Calculated properties

According to r2SCAN ΔSCF on r2SCAN+rVV10 geometries, a surface Hf atom (bonded to 6 O, and to N of the adsorbate; 1.1 Å below the adsorbate-free surface's top heavy atom; one of 2 alike) beside the adsorbed product of the step O-H* + Ta(NMe2)5 → O-Ta(NMe2)4* + HNMe2 on surface-hydroxylated m-HfO2(001) (7.6 OH_br/nm²) (adsorption density 0.95 nm⁻²) (remark: its lab check passed, but had no case like this; the product may have lower forms; less sure for a transition metal in a compound) has an E_B(Hf 4f7/2) − E_B(substrate Hf 4f7/2) of -0.22 eV, an initial-state contribution to the Hf 4f7/2 core-level shift relative to the substrate peak of -0.21 eV and a relaxation contribution to the Hf 4f7/2 chemical shift with respect to the substrate peak of -0.01 eV.